Simulation summary

r2SCAN run on Ti vacancy (V_Ti) in amorphous TiSi, averaged over sites (remark: not checked against measurements; a learned potential made the glass; sites were chosen for an easy hop of the host's atom) finished: barrier for a neighbouring Ti atom to hop in = 0.91 eV
PBEsol on r2SCAN geometries run on Ti vacancy (V_Ti) in amorphous Ti47N33O20, averaged over sites (remark: not checked against measurements; a learned potential made the glass; sites were chosen for an easy hop of the host's atom) finished: barrier for a neighbouring Ti atom to hop in = 1.05 eV